First-principles data

crystal & space group & theory & remark & ΔE$_{f}$ [eV per atom] \\
\hline
monoclinic Cr$_{2}$LiNaO$_{4}$ & P2, #3 & PBE+U & - & -2.31 \\
hexagonal MnSrS$_{3}$ & P6$_{3}$mc, #186 & MACE-MPA-0 (machine-learned potential) & - & -1.11 \\
AlB2P3 & P3m1 & PBE & - & -0.24 \\
monoclinic W$_{2}$Ta$_{3}$C$_{5}$ & C2/m, #12 & MS2 & doubtful: it includes the strain energy of another functional's geometry & -0.21 \\
ScRuGe2 & Fm-3m & r2SCAN & - & -0.39 \\
tetragonal Pb$_{2}$RbTlI$_{6}$ & P4/mmm, #123 & PBEsol & - & -0.86 \\
rhombohedral Ti$_{2}$RuBiO$_{6}$ & R3, #146 & PBEsol & - & -2.00 \\
D019 GaTi$_{3}$ & - & optB88-vdW & - & -0.32 \\